monoclinic HgZn₂Se₃ (#9) | r2SCAN+rVV10 and r2SCAN | longitudinal e_max 0.25 C/m² | longitudinal piezoelectric d constant maximised over direction 3.7 pC/N | highest piezoelectric d constant for shear deformation 6.8 pC/N | unsigned hydrostatic piezo coefficient d_h 0.6 pC/N | longitudinal piezoelectric g constant maximised over direction 32.0 mV m/N | square of the maximum thickness-mode electromechanical coupling factor 0.5 %
orthorhombic KNaNbOF₅ (#33) | DFT (r2SCAN) | longitudinal e_max 0.15 C/m² | longitudinal piezoelectric d constant maximised over direction 5.6 pC/N | highest piezoelectric d constant for shear deformation 9.0 pC/N | unsigned hydrostatic piezo coefficient d_h 3.5 pC/N | longitudinal piezoelectric g constant maximised over direction 108 mV m/N | square of the maximum thickness-mode electromechanical coupling factor 1.1 %